Simulation summary

Compound, Space group, Functional, Electron-phonon resistivity at 300 K [uOhm cm]
scandium iridium zinc germanide (Sc3IrZn3Ge2), P-62m, PBEsol + SOC, 51.0
Mo-Pt compound MoPt, Pmma, PBEsol + SOC, 24.0
zirconium nitride (Zr2N), I41/amd, r2SCAN, 46.0
molybdenum nickel phosphide (MoNiP2), P63/mmc, r2SCAN, 22.0
Mg-Ta-Ru compound MgTa3Ru4, I4/mmm, PBEsol + SOC, 46.0
C15 Mo2Zr, Fd-3m, r2SCAN, 13.0
Hf-In compound Hf3In, Pm-3m, r2SCAN, 35.0
Tb-Hg compound TbHg, Pm-3m, r2SCAN, 44.0
Ca-In compound CaIn, Pm-3m, r2SCAN, 21.0
Sc4AsP3, Cmmm, r2SCAN, 18.0
calcium palladium germanide (Ca2PdGe3), P6/mmm, r2SCAN, 30.0
Y-Ru-Sn compound YRu4Sn6, I-42m, PBEsol + SOC, 230.0
cesium ruthenium arsenide (CsRu2As2), I4/mmm, r2SCAN, 32.0
holmium nickel silicide (HoNi2Si2), I4/mmm, r2SCAN, 17.0
Ti15Si9C, P63mc, PBEsol, 88.0
ZrTiSbP, P63mc, r2SCAN, 33.0
Nb-In compound Nb8In, I4/mmm, r2SCAN, 51.0
calcium nickel phosphide (Ca2Ni6P5), I4/mmm, r2SCAN, 25.0
bismuth copper selenide (BiCu3Se4), I-42m, r2SCAN, 67.0
Pt-Cu-Al compound Pt2CuAl, P4/mmm, PBEsol + SOC, 13.0
Y-Ni-Al compound YNiAl4, Cmcm, r2SCAN, 18.0
PtSbS, P213, r2SCAN, 75.0
Ni2La2GeAs, P-6m2, r2SCAN, 46.0
neodymium ruthenium silicide (NdRuSi2), P21/m, r2SCAN, 35.0